Within r2SCANh, tetragonal InCu2BSe4 [No. 121] is found to have a net spin moment of 0.00 μB/atom. triclinic SnZnF4 [No. 2] was studied in HSE, where its net spin moment equals 0.00 μB/atom. Within r²SCAN, triclinic V8O15 [No. 2] is found to have a net spin moment of 0.43 μB/atom. orthorhombic InSbS3 [No. 36] was studied in HSE06+D3, where its net spin moment equals 0.00 μB/atom. Within r²SCAN, luzonite-type Ga3InN4 is found to have a net spin moment of 0.00 μB/atom. cubic Sn5Sr3O12 [No. 230] was studied in r²SCAN, where its net spin moment equals 0.00 μB/atom. Within r²SCAN, monoclinic Tl7Pd4Ba3 [No. 12] is found to have a net spin moment of 0.00 μB/atom. Within r2SCAN+U, monoclinic Ti7MnSr5Ba3O24 [No. 8] is found to have a net spin moment of 0.00 μB/atom.